DFT results

HSE06 gives V_O near the a-La2O3/a-SiO2 interface (1.6 Å into the amorphous SiO2 from interface 1) (remark: one site in one model; the defect moves or rebonds away from this site; this method missed its lab check) a (+2/0) charge transition level above the a-La2O3 VBM of 2.52 eV. TASK predicts that V_O near the a-La2O3/a-HfO2 interface (3.5 Å into the amorphous La2O3 from interface 1, at a site bonded to 4 La) (remark: one site in one model; a metastable level in HSE06; the glass itself may hold the carrier; the defect moves or rebonds away from this site; includes a wider rearrangement of the stack; not converged with the cell's size; a lower structure may be missing; the same calculation in HSE06 missed its lab check) has a (+2/+1) charge transition level above the a-La2O3 VBM of 4.49 eV.